{"compound": "8H-ZnS", "system": "biaxial ε∥ = +1.6%, (0001) plane", "method": "DFT-PBE", "calculated Eg [eV]": 1.87, "observed": "unstrained ZnS (8H, P63mc): band gap = 3.83 eV"}
{"compound": "CsCl", "space_group": "#221", "system": "biaxial ε∥ = -4.5%, (110) plane", "method": "HSE06@PBE", "calculated Eg [eV]": 6.28, "observed": "unstrained CsCl (CsCl type, Pm-3m): band gap = 8.3 eV (mostly low-temperature values)"}
{"compound": "Hf2ZrNb2N5", "space_group": "R3m", "system": "+3.6% uniaxial strain along [11-20]", "method": "DFT-PBEsol", "calculated Eg [eV]": 0.00}
{"compound": "Ni2PtCo2", "space_group": "#160", "method": "DFT-PBEsol", "calculated Eg [eV]": 0.00}
{"compound": "TlBiS2", "space_group": "P63/mmc", "system": "on the lattice of TlInS2", "method": "DFT-r2SCAN", "calculated Eg [eV]": 0.00, "observed": "unstrained TlBiS2 (R-3m): band gap = 0.4 eV"}
{"compound": "VNbLi2O6", "space_group": "#146", "system": "in the Li2NbBiO6 lattice", "method": "PW91", "calculated Eg [eV]": 2.83}
{"compound": "Li2Au", "space_group": "I4/mcm", "method": "DFT-PBE", "calculated Eg [eV]": 0.00}
{"compound": "ScInN2", "space_group": "R-3m", "system": "+1% biaxial strain in the (0001) plane", "method": "DFT-HSE06", "calculated Eg [eV]": 2.24}